formula; system; method; remark; Ga 2p core-level binding energy shift relative to the Ga average in the defect-free film [eV]
amorphous form of InGaZnO₄; "Ga atom (with a share of the trapped electrons; neighbours O at 1.89, 1.93 and 1.93 Å; nearest metal In at 2.64 Å; 3.13 Å from the defect) at interstitial H (charge -1; as a hydroxyl; nearest metals Ga at 2.4 Å, Zn at 2.6 Å, In at 2.8 Å, Ga at 3.1 Å and Zn at 3.3 Å)"; HSE06 ΔSCF on r²SCAN geometries; "not checked against measurements; a learned potential made the glass; metals trap two of the electrons, and in HSE06 such forms are almost never as stable as charge +1; includes a lasting rearrangement of the glass; without the cell's charged background, about 0.2 eV higher per unit of positive charge"; -0.17